Simulation summary

When the reaction [C6H6N]* + TaCl5 → Cl* + [C6H6N]TaCl4 at a full inhibitor layer of aniline (bound by aniline → C6H6N* + ½ H2; 5.4 per nm²), less one molecule per cell, on bare Cu(111) slab (1.48 nm² periodic slab model) is calculated with r²SCAN+rVV10 (remark: an unconfirmed saddle), the reacting Ta-N distance at the transition state is 3.02 Å, the reacting Ta-Cl distance at the transition state is 2.38 Å and the reacting Cl-Cu distance at the transition state is 3.26 Å.